Simulation summary

HSE06 ΔSCF on r²SCAN+rVV10 geometries predicts that a surface O atom (bonded to 3 Hf; 4.7 Å below the adsorbate-free surface's top heavy atom; one of 2 alike) beside intact adsorbed MgCp2 on fluorinated monoclinic HfO2(-111), with 18.3 F per nm² (coverage 0.76 per nm²) (remark: its lab check passed, but had no case like this; the surface is metastable, as it has a lower form; partly dissociated, with a bond stretched by over 18%; a bond of the surface opens) has an O 1s core ionization energy (relative to the vacuum level of the surface with no adsorbate, calibrated using one experimental peak) of 537.48 eV and an O 1s core-level shift with respect to the substrate line of -0.46 eV.